Computed values

I1 P1 Sr1 Zr1 (R3m, rhombohedral) by DFT (LDA) -> ⟨v_F⟩ 1.606 10⁵ m/s
MgSc2Fe (P4/mmm), -1% biaxial strain in the (001) plane by DFT (r2SCAN) -> frequency of the lowest Γ-point optical mode (negative values denote imaginary frequencies) 141.0 1/cm
TaSn3Se6Te2 (P-6m2) by DFT (LDA) (remark: doubtful: it includes the strain energy of another functional's geometry) -> E_f -0.19 eV atom⁻¹
Ni1 Ta3 W2 (P4/mmm, tetragonal), sheared by +2.25% between the [001] and [100] axes by r²SCAN+SOC -> near-Fermi-level density of states (DOS, window half-width ≈ 0.2 eV) 0.917 states/eV per atom, E(ε) − E(0) 1.782 meV atom⁻¹, shearing stress (τ) 1.584 GPa
Si2 Sr3 Zn4 (C2/m, monoclinic), under 1.5 GPa pressure by DFT (r2SCAN) -> unit cell dimension a 11.55 Å, lattice constant b 4.289 Å, unit-cell edge length c 8.705 Å, density ρ 4.566 g/cm³, mean distance to the closest neighbouring atom 2.732 Å, d_min(Si–first shell) 2.452 Å
Be3 Pb1 S4 (P-43m, cubic) by hybrid DFT (HSE06) -> atomic volume 18.9 Å³ per atom
IrS2 (P42/mnm) by LDA (VWN) -> near-Fermi-level density of states (DOS, window half-width ≈ 0.2 eV) 0.965 states/eV per atom
SrMg2Rh4Si4 (I-42m), at 5 GPa by DFT (PBEsol) -> atomic volume 16.9 Å³ per atom
O3 Pb1 Ta1 (Pm-3m, cubic) by DFT (PBEsol) -> theoretical electronic band gap 0.00 eV
Nb1 S7 Se1 W3 (P3m1, trigonal) by LDA+SOC -> near-Fermi-level density of states (DOS, window half-width ≈ 0.4 eV) 0.220 states/eV per atom
Br2 Nb1 S1 (C2, monoclinic) by HSE06+D3 -> atomic volume 27.0 Å³ per atom
C5H7N11O6 (P-1, triclinic), under 2 GPa pressure by r²SCAN+D3(BJ) (remark: without LO-TO splitting) -> ω_max(Γ) 3524 1/cm
Ag2 Au1 Pt1 (R-3m, rhombohedral) by PET-MAD-S 1.6 (machine-learned potential) (remark: without LO-TO splitting) -> ω_max(Γ) 164 1/cm
Pt5 Zn3 (Cmmm, orthorhombic) by hybrid DFT (HSE06) (remark: doubtful: it includes the strain energy of another functional's geometry) -> E_f -0.57 eV atom⁻¹
ordered InP0.375Sb0.625 (Cm, monoclinic), ordered, space group Cm, 54% unlike pairs by DFT (r2SCAN) -> E_f -0.26 eV atom⁻¹
Al2 Te5 (C2/c, monoclinic) by r²SCAN+rVV10 -> theoretical electronic band gap 1.19 eV
Hf3Ni4 (I4/mmm) by DFT (r2SCAN) -> atomic volume 15.1 Å³ per atom
In1 N1 Zr2 (P63/mmc, hexagonal), +1% [0001] uniaxial strain, lateral dimensions fixed by hybrid DFT (HSE06) -> near-Fermi-level density of states (DOS, window half-width ≈ 0.2 eV) 0.343 states/eV per atom, E(ε) − E(0) 1.228 meV atom⁻¹, uniaxial stress (tension positive) 2.183 GPa
GeMoF6 (R-3) by DFT (PBEsol) -> bulk modulus K 10 GPa
Au2AgSb (P4/mmm) by DFT (PBEsol) -> atomic volume 18.9 Å³ per atom
Be1 Cd5 S4 Te2 (P3m1, trigonal) by BEEF-vdW -> bulk modulus K 46 GPa
Cd3 S2 Te4 Zn3 (Pm, monoclinic) by PET-OMat-S+D3(BJ) (machine-learned potential) -> E_f -0.45 eV atom⁻¹
As1 Cu3 Te4 (I-42m, tetragonal) by DFT (PBEsol) -> near-Fermi-level density of states (DOS, window half-width ≈ 0.2 eV) 0.373 states/eV per atom
Ti2RuGe2 (P4/mbm) by DFT (r2SCAN) -> density ρ 7.379 g/cm³, mean distance to the closest neighbouring atom 2.503 Å, unit cell dimension a 6.325 Å, unit-cell edge length c 3.848 Å, average distance from the Ti site to its 15 nearest neighbors 2.974 Å